When Co2NbSi2 (I4/mmm) is calculated with RPA@r2SCAN, the ΔHf is -0.4 eV per atom.

When AlIn₃P₃As (No. 6) is calculated with PBEsol, the ΔHf is -0.3 eV per atom.